Calculated properties

We ran r²SCAN+rVV10 on a Cl atom (bonded to Hf; one of 4 alike) of intact adsorbed HfCl4 on Ge(100)-(2×1) with two H atoms per dimer, one at each end (coverage 0.78 per nm²) and found that its bond length Cl-Hf is 2.31 Å and its height above the adsorbate-free surface's top heavy atom is 4.2 Å.